Computed values

## monoclinic PbBa2SrTe4 (#10)
SevenNet-l3i5 (machine-learned potential) results
lowest optical phonon at the zone centre (negative if imaginary): 26.16 cm⁻¹

## NiCo2CuSn4 (C2/m)
SevenNet-l3i5 (machine-learned potential) results
lowest optical phonon at the zone centre (negative if imaginary): 63.56 cm⁻¹

## Co2Ir3NiAl6 (Pm)
PET-OMat-S (machine-learned potential) results
lowest optical phonon at the zone centre (negative if imaginary): 90.12 cm⁻¹

## rhombohedral Pd4Pt3 (#146)
PET-OMat-S (machine-learned potential) results
lowest optical phonon at the zone centre (negative if imaginary): 95.91 cm⁻¹

## Pt3AuAs8 (R-3)
PET-MAD-S 1.6 (machine-learned potential) results
lowest optical phonon at the zone centre (negative if imaginary): 88.77 cm⁻¹

## C18H12N2O2 (C2), at 6 GPa
rVV10 results
lowest optical phonon at the zone centre (negative if imaginary): 72.86 cm⁻¹

## triclinic C10H12P2 (#2)
rVV10 results
lowest optical phonon at the zone centre (negative if imaginary): 48.19 cm⁻¹

## tetragonal Pt7Ti (#139)
EAM (force field) results
lowest optical phonon at the zone centre (negative if imaginary): 68.02 cm⁻¹

## Mg2TlAl2 (P2/m)
DFT-HSE06 results
lowest optical phonon at the zone centre (negative if imaginary): 49.24 cm⁻¹

## tetragonal SnCo2Mg2 (#127)
DFT-PBEsol results
lowest optical phonon at the zone centre (negative if imaginary): 64.92 cm⁻¹

## C16H22Se8 (P-1)
r2SCAN+D3(BJ) results
lowest optical phonon at the zone centre (negative if imaginary): 33.15 cm⁻¹

## rhombohedral HfSeI2 (#160)
vdW-DF2 results
lowest optical phonon at the zone centre (negative if imaginary): 63.15 cm⁻¹

## CaP2GeO6 (R-3)
DFT-PBEsol results
lowest optical phonon at the zone centre (negative if imaginary): -154.0 cm⁻¹

## monoclinic Ti3HfSe8 (#12)
MACE-MPA-0 (machine-learned potential) results
lowest optical phonon at the zone centre (negative if imaginary): 41.31 cm⁻¹

## orthorhombic ZnMg2Sb2 (#72)
PET-OMat-S (machine-learned potential) results
lowest optical phonon at the zone centre (negative if imaginary): 49.29 cm⁻¹

## cubic HgTa3 (#223)
vdW-DF-cx results
lowest optical phonon at the zone centre (negative if imaginary): 68.96 cm⁻¹